Computed values

Ru2NiCuAl4 in I4mm, (100) surface, 6.0 Å film / DFT-HSE06 (remark: doubtful: it includes the strain energy of another functional's geometry) / surface energy 2.13 J/m2
(110)-oriented CaBi2O4 surface in Fdd2, orthorhombic, 8.2 Å slab / DFT-r2SCAN (remark: doubtful: it includes the strain energy of another functional's geometry) / surface energy 0.25 J/m2